{"formula": "WTiZrSnS8", "sg": "P-1", "xc": "r²SCAN+D3(BJ)-ATM", "remark": "doubtful: the cell and its end members may not have kept one structure", "formation energy referenced to the C2/m phases of WTiSn2S8 and WTiZr2S8 [meV atom⁻¹]": 1.295}